With HSE06 + spin-orbit coupling, we obtain for the Sn0.125Ge0.875–Ge0.84375Si0.15625 heterointerface on a (001) Ge substrate (remark: the electron barrier from the first layer into the second missed its lab check) a band offset CBM(second layer) − CBM(first layer) of 0.074 eV and a calculated energy gap of the first layer of 0.461 eV.
Calculations on In0.3125Al0.6875As0.3125P0.6875/GaAs on GaAs(110) with HSE06 + spin-orbit coupling yield a band offset CBM(second layer) − CBM(first layer) of -0.130 eV.
With HSE06 + spin-orbit coupling, we obtain for GaP0.75Sb0.25/In0.125Al0.8125Ga0.0625As0.625P0.25Sb0.125 on GaAs(001) (remark: the electron barrier from the first layer into the second and hole barrier from the first layer into the second missed their lab checks) a band offset CBM(second layer) − CBM(first layer) of -0.215 eV.
Calculations on In0.1875Al0.625Ga0.1875N/In0.1875Al0.8125N on GaN(0001) with HSE06 + spin-orbit coupling (remark: the electron barrier from the first layer into the second missed its lab check) yield a band offset CBM(second layer) − CBM(first layer) of 0.215 eV and a calculated energy gap of the second layer of 3.908 eV.
Calculations on the Al0.9375Ga0.0625As0.375Sb0.625–Ga0.375Al0.625Sb heterointerface on a (001) In0.9375Al0.0625As substrate with HSE06 + spin-orbit coupling yield a band offset CBM(second layer) − CBM(first layer) of 0.167 eV.
With HSE06 + spin-orbit coupling, we obtain for the gallium nitride–In0.1875Al0.625Ga0.1875N heterointerface on a (0001) GaN substrate (remark: the electron barrier from the first layer into the second missed its lab check) a band offset CBM(second layer) − CBM(first layer) of 0.108 eV.
Calculations on the In0.1875Al0.375Ga0.4375As–In0.1875Al0.5625Ga0.25As0.875Sb0.125 heterointerface on a (110) In0.3125Al0.6875As substrate with HSE06 + spin-orbit coupling yield a band offset CBM(second layer) − CBM(first layer) of 0.281 eV.
With HSE06 + spin-orbit coupling, we obtain for the gallium arsenide–Al0.125Ga0.875P0.75Sb0.25 heterointerface on a (001) GaAs substrate (remark: the electron barrier from the first layer into the second and hole barrier from the first layer into the second missed their lab checks) a band offset CBM(second layer) − CBM(first layer) of 0.272 eV.